Calculated properties

the gas-phase dissociative electron attachment e⁻ + GaOCl → GaCl + O⁻ | B2GP-PLYP-D3(BJ)//ωB97X-D3(BJ) (remark: not checked against measurements) | thermochemical threshold energy at 0 K: 1.77 eV
dissociative ionization channel e⁻ + GaH3(CO)(g) → GaH3⁺(g, loosely bound fragments) + CO(g) + 2 e⁻ | ωB97M-V//ωB97X-D3(BJ) (remark: not checked against measurements) | thermochemical threshold energy at 0 K: 10.52 eV
the gas-phase ion-pair formation e⁻ + ZrH → Zr⁺ + H⁻ + e⁻ | B2GP-PLYP-D3(BJ)//ωB97X-D3(BJ) (remark: not checked against measurements; a ground state's spin is unsure; an atom's spin-orbit lowering may be too small) | thermochemical threshold energy at 0 K: 8.40 eV
the gas-phase ion-pair formation e⁻ + GaMe2(SMe) → GaMe2⁺ + SMe⁻ + e⁻ | CCSD(T)//ωB97X-D3(BJ) (remark: not checked against measurements) | thermochemical threshold energy at 0 K: 7.80 eV
gas-phase dissociative ionization e⁻ + ZnMe(dmae) → Zn(dmae) + CH3⁺ + 2 e⁻, dmae: 2-dimethylaminoethoxo | ωB97M-V//ωB97X-D3(BJ) (remark: not checked against measurements) | thermochemical threshold energy at 0 K: 12.97 eV
gas-phase ion-pair formation e⁻ + TiF4(thf) → TiF4⁻ + THF⁺ + e⁻, thf: tetrahydrofuran | PBE0-D3(BJ)//ωB97X-D3(BJ) (remark: not checked against measurements) | thermochemical threshold energy at 0 K: 8.15 eV
gas-phase EI fragmentation BFI2 + e⁻ → [BI2]⁺ + F + 2e⁻ | r²SCAN-D4//ωB97X-D3(BJ) (remark: not checked against measurements) | thermochemical threshold energy at 0 K: 13.64 eV
dissociative attachment of a free electron to NiI2 (gas phase, products NiI⁻ and I) | r²SCAN-D4//ωB97X-D3(BJ) (remark: not checked against measurements; a ground state's spin is unsure) | thermochemical threshold energy at 0 K: 1.36 eV
the gas-phase dissociative electron attachment e⁻ + CH2Cl → CHCl⁻ + H | r²SCAN-D4//ωB97X-D3(BJ) (remark: not checked against measurements) | thermochemical threshold energy at 0 K: 3.12 eV
gas-phase formation of a rearranged O2CH⁺ ion via e⁻ + SiF3(O2CH) → SiF3 + O2CH⁺ + 2e⁻ | B2GP-PLYP-D3(BJ)//ωB97X-D3(BJ) (remark: not checked against measurements) | thermochemical threshold energy at 0 K: 12.89 eV
gas-phase dissociative ionization e⁻ + Ir(C5Me5)(C2H4)2 → Ir(C5Me5)(C2H4)⁺ + C2H4 + 2 e⁻ | ωB97M-V//ωB97X-D3(BJ) (remark: not checked against measurements) | thermochemical threshold energy at 0 K: 8.24 eV
gas-phase dissociative ionization e⁻ + TaCl4(NMe2) → TaCl4 + NMe2⁺ + 2 e⁻ | ωB97M-V//ωB97X-D3(BJ) (remark: not checked against measurements; a ground state's spin is unsure; the ion is taken intact, though it has a lower isomer) | thermochemical threshold energy at 0 K: 11.96 eV
gas-phase ion-pair formation e⁻ + SnMeCl3 → SnCl3⁻ + CH3⁺ + e⁻ | PBE0-D3(BJ)//ωB97X-D3(BJ) (remark: not checked against measurements) | thermochemical threshold energy at 0 K: 8.80 eV
dissociative attachment of a free electron to GeH2(C2H4) (gas phase, products GeH(C2H4)⁻ and H) | ωB97M-V//ωB97X-D3(BJ) (remark: not checked against measurements) | thermochemical threshold energy at 0 K: 1.32 eV
the gas-phase ion-pair formation e⁻ + ZrCl3(Me-amd) → ZrCl2(Me-amd)⁺ + Cl⁻ + e⁻, Me-amd: N,N'-dimethylacetamidinato | ωB97M-V//ωB97X-D3(BJ) (remark: not checked against measurements) | thermochemical threshold energy at 0 K: 7.04 eV
gas-phase dissociative ionization e⁻ + YCp → Y + Cp⁺ + 2 e⁻ | r²SCAN-D4//ωB97X-D3(BJ) (remark: not checked against measurements; a ground state's spin is unsure; an atom's spin-orbit lowering may be too small) | thermochemical threshold energy at 0 K: 11.89 eV
gas-phase EI fragmentation SnCl2(NH3) + e⁻ → [SnCl(NH3)]⁺ + Cl + 2e⁻ | ωB97M-V//ωB97X-D3(BJ) (remark: not checked against measurements) | thermochemical threshold energy at 0 K: 10.32 eV
the gas-phase dissociative electron attachment e⁻ + Mo(EtCp)(CO)(NO) → Mo(CO)(NO) + EtCp⁻ | PBE0-D3(BJ)//ωB97X-D3(BJ) (remark: not checked against measurements; the double hybrid and the other functionals disagree; a ground state's spin is unsure) | thermochemical threshold energy at 0 K: 2.82 eV
gas-phase EI fragmentation YOBr + e⁻ → [YBr]⁺ + O + 2e⁻ | r²SCAN-D4//ωB97X-D3(BJ) (remark: not checked against measurements) | thermochemical threshold energy at 0 K: 13.36 eV
gas-phase ion-pair formation e⁻ + SiCl2(NHMe2) → SiCl2⁻ + HNMe2⁺ + e⁻ | B2GP-PLYP-D3(BJ)//ωB97X-D3(BJ) (remark: not checked against measurements) | thermochemical threshold energy at 0 K: 8.23 eV
the gas-phase dissociative electron attachment e⁻ + SbMe2(iPr) → SbMe(iPr)⁻ + CH3 | B2GP-PLYP-D3(BJ)//ωB97X-D3(BJ) (remark: not checked against measurements) | thermochemical threshold energy at 0 K: 1.55 eV
the gas-phase dissociative ionization e⁻ + NsBu2 → CH3CH2CHNCH(CH3)CH2CH3⁺ + CH3 + 2 e⁻, parent molecule: di-sec-butylaminyl radical | CCSD(T)//ωB97X-D3(BJ) (remark: not checked against measurements) | thermochemical threshold energy at 0 K: 9.24 eV
gas-phase dissociative ionization e⁻ + IrCp(CO)(NH3) → Ir(CO)(NH3) + Cp⁺ + 2 e⁻ | B2GP-PLYP-D3(BJ)//ωB97X-D3(BJ) (remark: not checked against measurements) | thermochemical threshold energy at 0 K: 11.32 eV
the gas-phase ion-pair formation e⁻ + HfF(NMe2) → HfF⁺ + NMe2⁻ + e⁻ | r²SCAN-D4//ωB97X-D3(BJ) (remark: not checked against measurements) | thermochemical threshold energy at 0 K: 10.29 eV